When a single W adatom on Ta(110) with Pb in a quarter of its top layer is calculated with r2SCAN+rVV10 (remark: the added element's arrangement is assumed), the dTS(ad–Ta), shortest, lowest-barrier hop is 2.34 Å, the height above the topmost atom of the clean surface at the saddle point of the lowest-barrier hop is 0.95 Å, the q_Bader(TS), lowest-barrier hop is -0.32 e and the absolute Hirshfeld spin moment of the adatom at the saddle point of the easiest hop is 0.00 μB.